r²SCAN+rVV10 predicts that a free-standing (010) film of 2 cation layers cut from polar orthorhombic (Pmn21) HfO2 (indexed on a 3.4 × 5.1 × 3.8 Å cell, bare) (remark: not checked against measurements) has a surface energy (mean of both faces) of 1.15 J/m², an energy relative to the bulk monoclinic (P21/c) phase of 1038.9 meV per cation, an energy of the crystal that it was cut from relative to the bulk monoclinic (P21/c) phase of 109.9 meV per cation and a magnitude of the difference between its faces' vacuum levels of 0.00 eV.

TASK predicts that a Si dangling bond (backed by three Si) near the interface of HfO2/SiO2 on Si(001) (model 2) (in the silicon layer, 0.6 Å away from interface 4 with SiO2, bottom (001) face) (remark: one site in one model; the same calculation in HSE06 failed its lab check) has an effective correlation energy U (charge 0) of 1.01 eV.

rev-vdW-DF2 gives the band of the Si-O stretch of OH bonded to Ga and Si (mixed with the motion of the slab's own bonds; one mode per cell) at the reacting site after the step O-H* + GaMe3 → O-GaMe2* + CH4 on low-cristobalite SiO2(101) (single-silanol coverage: 4.9 nm⁻²) (supercell cross-section 1.6 nm²) (remark: such values missed their lab check in r2SCAN+rVV10; the product may have lower forms) a harmonic wavenumber of 833 cm-1.

r²SCAN+rVV10//rev-vdW-DF2 gives H2 adsorbed on the Ir(111) surface with 2.5 preadsorbed EtCp ligands per nm² (cell cross-section 1.61 nm^2) (remark: the same calculation in rev-vdW-DF2 missed its lab check on clean surfaces; it may split as it lands; the clean surface's cell may differ in width) a change in adsorption energy from the clean surface (positive if weaker) of -0.04 eV.

HSE06-D3//r²SCAN+rVV10 gives WCl5 adsorbed on β-Si3N4(0001) with 6.0 OH and 6.0 NH per nm² (coverage 0.67 per nm², intact) (remark: not checked against measurements; the surface is metastable, as it has a lower form; a bond of the surface opens) an adsorption energy (negative if bound) of -1.86 eV.

r²SCAN+rVV10 gives Lu/Ta co-doped tetragonal Hf0.5Zr0.5O2 (P42/nmc) with 12.5% Lu and 12.5% Ta on the cation sites (fully relaxed Hf12Zr12Lu4Ta4O64 supercell, one special quasi-random structure) a mean Born effective charge of Lu of 3.98 e, a mean Born effective charge of Hf of 5.33 e, a mean Born effective charge of Zr of 5.41 e, a mean Born effective charge of Ta of 6.05 e and a mean Born effective charge of O of -2.64 e.

r²SCAN ΔSCF on r²SCAN+rVV10 geometries predicts that a Cl atom (bonded to Ti of the surface) of reacted MoOCl4 (split into Cl3MoO (on O and Ti) and Cl (on Ti)) on TiO2(101) (anatase, clean surface) (adsorption density 0.86 nm⁻²) (remark: its lab check passed, but had no case like this; other products may be lower) has a core-level Cl 2p3/2 binding energy (from the vacuum level of the adsorbate-free surface, calibrated to one measured line) of 203.16 eV.

HISS + transition-state theory with r²SCAN prefactors predicts that an O vacancy in amorphous Ga-Zn oxide (Ga:Zn = 1:2) (156-atom sample no. 6) (remark: a learned potential made the glass; not checked against measurements) has a log10 of the defect's diffusivity in cm²/s (at 100 °C, Fermi level at the conduction band minimum, with trapping at charge 0) of -37.4, a log10 of the defect's diffusivity in cm²/s (at 200 °C, Fermi level at the conduction band minimum, with trapping at charge 0) of -29.7, a log10 of the defect's diffusivity in cm²/s (at 300 °C, Fermi level at the conduction band minimum, with trapping at charge 0) of -24.7 and a log10 of the defect's diffusivity in cm²/s (at 400 °C, Fermi level at the conduction band minimum, with trapping at charge 0) of -21.2.